Simulation summary

compound; case; functional; remark; relative energy with respect to the bulk rutile phase (P42/mnm) [meV per cation]; energy of the parent bulk crystal relative to bulk rutile (P42/mnm) [meV per cation]
a free-standing (010) film of 4 cation layers cut from brookite (Pbca) TiO2; indexed on a 9.2 × 5.4 × 5.1 Å cell, bare; LDA on r2SCAN+rVV10 geometries; "not checked against measurements; these methods wrongly put other TiO2 phases below rutile"; 401.7; -31.7